DFT results

Q: What does r2SCAN meta-GGA give for Nb3Mo4 in R-3?
A: The unscreened plasma energy of the conduction electrons is 7.82 eV, the energy of the lowest-lying plasmon is 11.06 eV, the localised surface plasmon Q factor (−ε1/ε2) for 633 nm light is 0.14, the solar absorptance αs (opaque) is 32 %, the light transmittance τv of a 10 nm layer is 18 % and the spectral width of the hyperbolic regime is 0.00 eV.

Task: estimate the r2SCAN meta-GGA result for tetragonal SrRhZnSi2 in I-4m2.
Answer: unscreened plasma energy of the conduction electrons 4.81 eV, energy of the lowest-lying plasmon 15.26 eV, localised surface plasmon Q factor (−ε1/ε2) for 633 nm light 0.07, solar absorptance αs (opaque) 44 %, light transmittance τv of a 10 nm layer 45 % and spectral width of the hyperbolic regime 0.00 eV